{"compound": "Bi2O2Se", "space_group": "I4/mmm", "system": "(101) surface, 11.1 Å film", "method": "HSE06@PBE", "VBM depth below vacuum [eV]": 5.10, "experimental value": "Bi2O2Se (I4/mmm): ionisation energy = 5.1 eV (n-type, valence band level)"}